DFT results

At the TASK level, B3P2As (No. 25) (at 8 GPa) shows a calculated min. direct gap of 1.403 eV. At the DFT-PBEsol level, ScGaAlN3 (scandium gallium aluminum nitride) (No. 156) shows a formation energy from the elements of -1.17 eV/atom. According to mBEEF, ZrW2NbC4 (zirconium tungsten niobium carbide) (No. 12) (+0.8% biaxial strain in the (001) plane) has a N(E) within ~0.2 eV of EF of 0.258 states/eV per atom. At the rev-vdW-DF2 level, Ru2In3Pb intermetallic (No. 47) (remark: doubtful: it includes the strain energy of another functional's geometry) shows an energy per atom referenced to the Fmmm atomic arrangement of -1.432 meV/atom. According to DFT-PBEsol, Pt2Pd2Fe5 (C2/m) has a N(E) within ~0.2 eV of EF of 0.894 states/eV per atom, a spin polarisation in the vicinity of the Fermi level of -51.41 % and a largest atomic spin magnetic moment of 2.775 μ_B. According to hybrid DFT (HSE06), AuCu4Ni2 intermetallic (No. 2) (remark: without LO-TO splitting) has a highest phonon wavenumber at q = 0 (without LO–TO splitting) of 224 1/cm. According to DFT (r2SCAN), ZrFeRhGa intermetallic (No. 216) has a formation energy from the elements of -0.52 eV/atom. According to DFT (r2SCAN), ScNiCuAl intermetallic (No. 164) has a N(E) within ~0.2 eV of EF of 0.568 states/eV per atom. According to DFT (r2SCAN), BaZnGeS4 (No. 11) has a 50th-percentile optical transition energy of 6.588 eV. According to DFT (r2SCAN), Rb2MgIBr3 (No. 71) (at 1.5 GPa) has a 50th-percentile optical transition energy of 8.791 eV. According to optB88-vdW, fluorine (No. 139) has a calculated energy gap of 0.00 eV. According to rVV10, Mo2Ta2S3Te5 (No. 156) has a magnetization M of 0.07 Bohr magnetons per atom. At the hybrid DFT (HSE06) level, VRe intermetallic (No. 74) shows a calculated energy gap of 0.00 eV. At the DFT-PBEsol level, MnNi5 intermetallic (No. 189) shows a unit-cell edge length a of 4.282 Å, a c-axis lattice parameter of 4.025 Å, a ρ of 9.054 g/cc and an average nearest-neighbor distance of 2.454 Å. According to SevenNet-l3i5 (machine-learned potential), Be2CuGaTe4 (beryllium copper gallium telluride) (No. 121) (remark: without LO-TO splitting) has a highest phonon wavenumber at q = 0 (without LO–TO splitting) of 422 1/cm. At the r2SCAN+rVV10 level, Hf2MoSe3Te3 (No. 156) shows a N(E) within ~0.2 eV of EF of 0.284 states/eV per atom.